Calculations on Fe2 La3 O12 Ta2 (space group P1) with GGA-PBE yield a crystallographic density D_x of 7.07 g/cc, a decomposition energy (negative if stable) of 83 meV per atom, a crystal binding energy relative to isolated atoms of 6.73 eV atom⁻¹ and a N(E_F) of 0.22 per eV per atom.
With r2SCAN meta-GGA, we obtain for AgRhSe2 (space group R-3m) a crystallographic density D_x of 7.87 g/cc, a decomposition energy (negative if stable) of 84 meV per atom and a crystal binding energy relative to isolated atoms of 3.65 eV atom⁻¹.
Calculations on CuCoF6 (space group C2/m) with r2SCAN+U yield a crystallographic density D_x of 4.05 g/cc and a decomposition energy (negative if stable) of 9 meV per atom.
Calculations on Cl11 Cs2 Li5 Zn2 (space group R3) with r2SCAN meta-GGA yield a crystallographic density D_x of 2.53 g/cc, a decomposition energy (negative if stable) of 54 meV per atom and a crystal binding energy relative to isolated atoms of 3.21 eV atom⁻¹.
Calculations on Al3 C1 Ta5 (space group P6₃/mcm) with GGA-PBE yield a crystallographic density D_x of 11.78 g/cc, a decomposition energy (negative if stable) of 39 meV per atom, a crystal binding energy relative to isolated atoms of 6.89 eV atom⁻¹ and a N(E_F) of 0.33 per eV per atom.
Calculations on As1 Cl2 Hg2 (space group C2/m) with GGA-PBE yield a crystallographic density D_x of 6.59 g/cc, a decomposition energy (negative if stable) of 26 meV per atom and a crystal binding energy relative to isolated atoms of 1.68 eV atom⁻¹.
Calculations on F6 Np1 Sr1 (space group P2₁/m) with r2SCAN meta-GGA yield a crystallographic density D_x of 6.65 g/cc, a decomposition energy (negative if stable) of -15 meV per atom and a crystal binding energy relative to isolated atoms of 5.56 eV atom⁻¹.
Calculations on Hg1 O6 Sn1 Te1 (space group P4₂nm) with r2SCAN+rVV10 yield a crystallographic density D_x of 7.93 g/cc, a crystal binding energy relative to isolated atoms of 3.82 eV atom⁻¹ and a N(E_F) of 0.03 per eV per atom.